Calculated properties

crystal & symmetry & method & remark & energy of formation [eV/atom] & lab value \\
\hline
Cd₂MgGe₃As₆ & C2 & PET-OMat-S (machine-learned potential) & - & -0.1 & - \\
Fr₃OI & P6₃/mmc & r2SCAN & - & -1.4 & - \\
GaAl5N3As3 & P3m1 & LAK & doubtful: it includes the strain energy of another functional's geometry & -0.6 & - \\
titanium triselenide & P2₁/m & LDA & - & -0.9 & - \\
Zn₂CuY₃ & P3̄m1 & r²SCAN+SOC & - & -0.3 & - \\
AlGa₂As₃ & P31m & PBEsol & - & -0.3 & - \\
In₄NAs₃ & Pmm2 & rMS-RPBEl & - & 0.0 & - \\
Mo₃HfC₂N₂ & P3m1 & r²SCAN-L & doubtful: it includes the strain energy of another functional's geometry & -0.4 & - \\
ZnZr₂Mg₂ & I4/mmm & WC & - & -0.1 & - \\
SnSi₂O₆ & Ima2 & LDA & doubtful: it includes the strain energy of another functional's geometry & -2.6 & - \\
FeLa₂LiO₆ & R3̄ & HSE06 & not the ground state & -2.5 & - \\
SnHf₂GeO₈ & I4̄m2 & RPA@r²SCAN & - & -2.7 & - \\
silicon carbide & Ama2 & AM05 & doubtful: it includes the strain energy of another functional's geometry & 0.7 & SiC (cubic, beta, F-43m): formation enthalpy = -65.3 kJ/mol (298.15 K) \\
ZrC₂ & P6/mmm & RPA@r²SCAN & - & 0.7 & - \\
MgCdZnSe2S & P1 & HSE06 & - & -1.0 & - \\
RbMgAgTe2 & I-4m2 & LDA & - & -0.8 & - \\